DFT results

Zn substituting for Cu at the Σ5 (310)[001] symmetric tilt grain boundary in θ-CuAl2, Cu substitutional site, 2.0 Å off the boundary plane, 1 solute/0.91 nm² by r2SCAN (remark: not checked against measurements) -> energy of the segregated solute minus that of the solute on a substitutional site in bulk CuAl2 -0.02 eV